First-principles data

With DFT (r2SCAN), we obtain for a Ga atom (neighbours O at 1.83, 1.89 and 1.90 Å; H at 1.58 Å; nearest metal Zn at 3.04 Å; 1.58 Å from the defect) at an O vacancy holding one H (charge 0; as H on metal; the missing O was bonded to 2 Ga and 1 Zn; nearest metals Ga at 1.7 Å, Ga at 1.9 Å, Zn at 2.6 Å, Ga at 3.0 Å and Ga at 3.2 Å) in amorphous In-Ga-Zn-O (In:Ga:Zn = 1:2:1) (remark: a learned potential made the glass; it may ionize in a larger cell; this form is never the stable one in HSE06) an integrated s spin density within the atom's PAW sphere of 0.029 electrons, an on-site p spin magnetisation within the PAW radius of 0.028 electrons and an on-site d spin population (PAW sphere) of 0.003 electrons. With transition-state theory with Eckart tunneling on r2SCAN-D4//ωB97X-D3(BJ), we obtain for the protonolysis reaction ZrCl₄(g) + CH₃CH₂OH(g) → Zr(CH₃CH₂O)Cl₃(g) + HCl(g) (remark: the same calculation in ωB97M-V missed its lab check on rates) a decadic logarithm of the reaction rate constant in cm³ per molecule per second at 100 °C in the high-pressure limit of -12.8, a decadic logarithm of the reaction rate constant in cm³ per molecule per second at 200 °C in the high-pressure limit of -13.1, a decadic logarithm of the reaction rate constant in cm³ per molecule per second at 300 °C in the high-pressure limit of -13.3 and a decadic logarithm of the reaction rate constant in cm³ per molecule per second at 400 °C in the high-pressure limit of -13.3. With ωB97X-D3(BJ), we obtain for gaseous IrH(CH3O)Cp an electric dipole moment of 4.29 D. Calculations on an N atom (in C6H18N3Ti; bonded to 2 C and Ti, and to Ta of the surface; one of 2 alike) of the adsorbed product of the step Ti(NMe2)4 → Ti(NMe2)3* + NMe2* on bare Ta(110) slab (coverage 0.81 × 10¹⁴ cm⁻²) with r2SCAN+rVV10 (remark: the product may have lower forms) yield a shortest N-C bond distance of 1.47 Å, a max. N-C bond distance of 1.48 Å, a N–Ti bond length of 2.07 Å, an interatomic distance of the N-Ta bond (adsorbate to substrate) of 2.24 Å and a vertical distance above the highest heavy atom of the adsorbate-free surface of 2.5 Å. Calculations on cleavage along a (111) plane doped with Bi at Rh sites in Rh [Fm3̄m, cubic] (4.0 Bi atoms/nm² (1 per 4 primitive surface cells), charge-neutral supercell, cleaved between atomic layers 2.19 Å apart) with DFT (r2SCAN) (remark: not checked against measurements) yield a Griffith work of fracture after relaxation (both fracture surfaces together) of 2.99 J/m². Calculations on the reaction N-TaCl4* + H → N-TaCl3* + HCl (ligand's removal by a hydrogen atom; following N-H* + TaCl5 → N-TaCl4* + HCl; the grafted Ta is bonded to one N of the surface) on θ-TaN(0001) terminated by a full layer of NH at the sites of the next N layer (in-plane supercell area 0.89 nm²) with transition-state theory on RPBE//r2SCAN+rVV10 (remark: not checked against measurements; its electronic state is in doubt) yield a log10 of the number of barrier crossings per second per free site from the gas at 1 Torr, 100 °C of 2.8, a log10 of the number of barrier crossings per second per free site from the gas at 1 Torr, 200 °C of 3.4, a log10 of the number of barrier crossings per second per free site from the gas at 1 Torr, 300 °C of 3.7 and a log10 of the number of barrier crossings per second per free site from the gas at 1 Torr, 400 °C of 4.0. Calculations on a wurtzite Zn₀.₆₇Mg₀.₃₃O(0001) film sandwiched between Ta-terminated TaC(111) electrodes under short-circuit conditions (film thickness 8 cation layers, ordered zigzag chains of the minor cation, B1-TaC constrained to the film's in-plane lattice, one domain) with RPBE on r2SCAN+rVV10 geometries (remark: not checked against measurements; an interface reacted; a band edge is near the Fermi level in r2SCAN+rVV10, so carriers may spill into the film) yield an out-of-plane electric field Ez inside the film (negative if antiparallel to P) of -1.4 MV/cm. Calculations on the reaction MoCp(CO)2* → Mo(CO)2* + (Cp)* on Mo(110) precovered with 11.4 O per nm² (slab cell with a surface area of 1.75 nm²) with r2SCAN+rVV10//rev-vdW-DF2 (remark: the same calculation in rev-vdW-DF2 missed its lab check on clean surfaces' barriers; the layer has a lower arrangement that the search missed; the barrier may be far too high, as the path may not begin at the reactant's lowest pose; the surface itself rearranges; the layer rearranges into a higher form than its reference, and a lower one may exist; the saddle is mainly another motion than the bond's breaking; the clean surface's cell may differ in width) yield a transition-state energy relative to that on the clean surface, both referenced to the gas phase of 3.34 eV. Calculations on a Ca_{Hf}-Hᵢ pair in monoclinic HfO₂ (N↑ − N↓ equivalent to 1 μB at q = +2 and 0 μB at q = +1) with hybrid DFT (HSE06) (remark: the same atoms are lower as another defect; the host also self-traps holes; such energies were too low in their lab check) yield a vertical optical ionization energy, hole to the valence band, initial charge state +2 of 1.54 eV. Calculations on [Ga(C₅H₁₀NO₂S)(H₂O)₄]²⁺ in aqueous solution (octahedral, singlet, ligand bound by 1 amine N and 1 carboxyl O; ligand, in any protonation state: L-methioninate) with B3LYP-D4/C-PCM with 12 explicit outer waters yield a mean gallium–carboxyl oxygen bond length of 1.972 Å, an average distance from gallium to the coordinated amino nitrogen of 2.059 Å, a mean bond length ⟨Ga–Ow⟩ of 2.013 Å, a number of H-bonds donated to outer-shell waters of 8 and a number of hydrogen bonds accepted from outer-sphere water molecules of 4. Calculations on the reaction H(g) + NH2* → NH* + H2(g) (abstraction by a radical) at a surface C atom on otherwise H-covered diamond(110) (a neighbouring C bears H, 1.07 nm² cell) with HSE06-D3(BJ)//r2SCAN+rVV10 (remark: not checked against measurements) yield a binding energy before reaction (negative if bound) of -0.02 eV, a reaction energy ΔE, separated reactants → separated products of -0.31 eV, a reaction energy from separated reactants to adsorbed products, before desorption of -0.39 eV and a product desorption energy of 0.07 eV. With DD-PBE0 on HSE06 geometries, we obtain for the point defect Co_{Ge} in argutite (GeO₂) (charge -2, spin 3/2, about D2h symmetry, nucleus: Ge with 6 O at 1.81 to 1.93 Å, 3.43 Å from the atom with the most spin, mean of 4 alike) (remark: the isotropic part lacks core polarization) an a_iso(⁷³Ge) of -1.01 MHz and a ⁷³Ge axial hyperfine parameter b (defined by A∥ = a + 2b) of -0.07 MHz.